Calculated properties

With r2SCAN ΔSCF on r2SCAN+rVV10 geometries, we obtain for a surface Ni atom (bonded to 4 Si, and to C and Zn of the adsorbate; 0.3 Å above the adsorbate-free surface's top heavy atom) beside intact adsorbed ZnEt2 on bare Pnma-NiSi(010) (shortest cell edge along b) (surface coverage 0.44 nm⁻²) (remark: its lab check passed, but had no case like this; the thin slab distorts; the surface is metastable, as it has a lower form; at best metastable, as a reacted form is lower) a Ni 2p3/2 core-level shift with respect to the substrate line of -0.66 eV, an initial-state contribution to the substrate-referenced nickel 2p3/2 binding-energy shift of -0.60 eV and a Ni 2p3/2 XPS shift due to final-state effects, measured from the substrate's own peak of -0.06 eV.

With PBEsol ΔSCF on r2SCAN+rVV10 geometries, we obtain for a surface Ni atom (bonded to H and 9 Ni, and to Si of the adsorbate; 0.1 Å above the adsorbate-free surface's top heavy atom; one of 3 alike) beside the adsorbed product of the step SiH4 → SiH3* + H* on uncovered (111) face of nickel (surface coverage 1.20 nm⁻²) (remark: its lab check passed, but had no case like this; the product may have lower forms; about the mean of a spin-split line) a Ni 2p3/2 core-level shift with respect to the substrate line of 0.43 eV.